First-principles data

Within PBEsol on HSE06 geometries, Ga on Al's site in alpha-Al2O3 (R-3c) (charge -1, spin 1/2, about C3 symmetry, nucleus: O with 4 Al at 1.86 to 1.99 Å, 3.2 Å from the atom with the most spin, mean of 3 alike) (remark: this charge is never the stable one) is found to have an isotropic ¹⁷O hyperfine coupling a of -10.9 MHz, an axial ¹⁷O hyperfine coupling b (A∥ = a + 2b) of -0.47 MHz, a quadrupole coupling eQVzz/h of ¹⁷O of 2.12 MHz and a net spin on the atom (in its Voronoi cell) of 0.007 electrons. Within DD-PBE0 on HSE06 geometries, the (Ge_{Si} + Oᵢ) complex in quartz (silicon dioxide) (P3₂21) (charge -1, spin 1/2, about C1 symmetry, nucleus: O with 1 Si at 1.79 Å, 1 Ge at 1.81 Å and 1 O at 2.04 Å, part of the defect, 2.04 Å from the atom with the most spin) is found to have an isotropic ¹⁷O hyperfine coupling a of -12.1 MHz, an axial ¹⁷O hyperfine coupling b (A∥ = a + 2b) of -83.0 MHz, a quadrupole coupling eQVzz/h of ¹⁷O of 7.45 MHz and a net spin on the atom (in its Voronoi cell) of 0.476 electrons.